ZrC [Fm-3m], Si migration by the vacancy mechanism, on C's site, paired with a vacancy of C, rich limits set by the pure elements or spontaneous vacancies, ignoring other compounds | PBEsol on r²SCAN geometries (remark: the same calculation in r2SCAN missed its lab check; diffusion in real samples may be far faster) | diffusion activation energy at the equilibrium vacancy concentration under Zr-rich conditions 2.44 eV | diffusion activation energy at the equilibrium vacancy concentration under C-rich conditions 3.41 eV
H₃PO₄-mediated Ge–O bond scission in the GeO₂ model cluster Ge(OH)₃-OGe(OH)₃ in water, with 3 extra explicit water molecules and 1 M etchant, via an associative route | ωB97M-V/SMD//B3LYP-D4 (remark: this method missed its lab check) | Gibbs energy ΔG of the post-reactive complex relative to the reactants at infinite separation (25 °C) 10.2 kJ/mol
amorphous In-Zn oxide (In:Zn = 1:1), O atom (bonded to 2 In and 1 Zn; to 3 In and 1 Zn without the defect; 3.63 Å from the defect) at an O vacancy with one H 2.2 Å away (charge -1; as H on metal; the missing O was bonded to 2 In and 1 Zn; the metals nearest to the vacant site are In at 1.6 Å, In at 1.8 Å, Zn at 2.3 Å, In at 3.2 Å and In at 3.3 Å) | DFT-r2SCAN (remark: such values missed their lab check; a learned potential made the glass; the structure isn't a minimum in HSE06; it may ionize in a larger cell; metals trap two of the electrons, and in HSE06 such forms are almost never as stable as charge +1; the sign means little, as η is near 1) | oxygen-17 quadrupolar coupling C_Q -3.38 MHz | EFG asymmetry parameter η 0.91
the transition state in the aqueous cleavage of the Ti-O bond of Ti(OH)3-OTi(OH)3 (a cluster model of TiO2) by OH⁻, 6 further explicit waters, etchant at 1 mol/L, hydrolysis; at this point: Ti-O breaks | ωB97M-V/SMD//B3LYP-D4 | Wiberg bond index of the Ti–O bond to the leaving group 0.10 | IAO partial charge of the central Ti 1.50 e | partial charge on the leaving oxygen from intrinsic atomic orbital analysis -0.82 e
Mo in place of one Si atom in the top plane of the Mo/Si-terminated tetragonal MoSi2(110) surface | RPBE on rescaled rev-vdW-DF2 geometries (remark: the same calculation in rev-vdW-DF2 missed its lab check on pure metals) | substitution energy of Mo for Si relative to bulk Mo and bulk Si 0.59 eV | E_segr from a like site at 4.5 Å depth to this site (negative if exothermic) -2.40 eV
BiSbTe₃ [P2/m], Nb-for-Bi substitution, atomically ordered alloy | DD-RSH-CAM | dNN(Nb–Te) at q = -1 2.86 Å | displacement of Nb from the lattice site in charge state -1 0.21 Å
one F atom replacing one O atom in amorphous In-Ga-Zn oxide (In:Ga:Zn atomic ratio 2:1:1) | HISS (remark: a learned potential made the glass; not checked against measurements; a lower hop is often missed; one hop doesn't show how mobile it is) | σ_site of the lowest single-jump barrier for F migration, charge +1 0.70 eV
the reaction 1/11 Mo5Si3(s) + MoI4(g) → 16/11 MoI2(s) + 3/11 SiI4(g) | r²SCAN+rVV10//rev-vdW-DF2 (remark: this method missed its lab check, putting depositions too far uphill) | ΔE_rxn (electronic) -1.99 eV | Gibbs reaction energy at 200 °C, all gases at 1 bar each -1.08 eV | Gibbs reaction energy at 300 °C, all gases at 1 bar each -0.91 eV | Gibbs reaction energy at 400 °C, all gases at 1 bar each -0.73 eV
rutile GeO₂ [P4₂/mnm], N–N defect pair (N(O)–N(O)), global-minimum configuration found for each charge state | DFT-r2SCAN (remark: its two charges lie on unlike sites or axes; not checked against measurements) | ε(0/-1) − Ev 1.27 eV | pressure coefficient of the energy separation from the VBM up to the (0/-1) level 4 meV/GPa | pressure coefficient of EC − ε(0/-1) 48 meV/GPa
B1 PbSe, W-for-Pb substitution | DFT-HSE06 (remark: a charge may not be stable; a further charge may be stable; this method missed its lab check) | highest stable charge state 4 e
theta-Al2O3 [C2/m], N on O's site, charge +2, at a 3-fold site of O, C1 symmetry, atom: the defect's N, with 1 O and 2 Al as neighbours | DFT-r2SCAN | on-site force constant along the stiffest axis (all other atoms fixed) 34.0 eV/Å² | on-site IFC (intermediate axis, other atoms fixed) 21.2 eV/Å² | on-site force constant along the softest direction (all other atoms fixed) 7.95 eV/Å²
amorphous mixed oxide of indium, gallium and zinc in the atomic proportions 2:1:2, Zn atom (bonded to 3 O; to 4 O without the defect; 2.48 Å from the defect) at an O vacancy holding one H (charge +1; as H on metal; the missing O was bonded to 1 In and 3 Zn; nearest metals Zn at 1.9 Å, Zn at 2.3 Å, Zn at 2.5 Å, In at 2.8 Å and Zn at 3.8 Å) | HSE06 on r²SCAN geometries (remark: such values missed their lab check; a learned potential made the glass) | C_Q(⁶⁷Zn) 55.3 MHz
EtNH2 adsorbed on bare monoclinic ZrO2(-111), molecularly adsorbed at 0.75 per nm² | r²SCAN+rVV10 | Q_Bader(adsorbate), net 0.07 e | E_vac(after adsorption) − E_vac(before adsorption) -0.58 eV
α-cristobalite SiO2(101) with 4.9 single silanols per nm², band of the bend of OH bonded to Si (mixed with the Si-O stretch of OH bonded to Si; 2 modes per cell) at the reacting site before the step O-SiMe3* + ZnEt2 → O-ZnEt* + SiMe3Et (earlier: SiMe3(NMe2) binds at O-H and loses NMe2 as HNMe2), 1.6 nm² cell | r²SCAN+rVV10 (remark: such values missed their lab check in r2SCAN+rVV10) | harmonic band position averaged over modes with intensities as weights 900 cm-1
hexagonal La₂O₃ [P-3m1], Cu-for-La substitution, charge +1, spin 1/2, about C1 symmetry, nucleus: La with 7 O at 2.33 to 2.81 Å, 2.81 Å from the atom with the most spin | r²SCAN on HSE06 geometries (remark: a lower, rearranged state exists; the isotropic part lacks core polarization) | ¹³⁹La Fermi contact hyperfine coupling -15.1 MHz | lanthanum-139 axial hyperfine parameter b (with A∥ = a + 2b) -0.77 MHz
hydroxylated rutile SnO₂(110), 4.7 OH_t and 4.7 OH_b per nm², O atom (in C2H3O2; bonded to C; accepting an H bond from O) of the adsorbed product of the step OH* + AcOH → OAc* + H2O, surface coverage 0.78 nm⁻² | PBEsol ΔSCF on r²SCAN+rVV10 geometries (remark: its lab check passed, but had no case like this; the product may have lower forms) | BE(O 1s) relative to E_vac of the surface prior to adsorption (single-line experimental calibration) 537.02 eV | O 1s chemical shift referenced to the substrate's own O 1s line 1.08 eV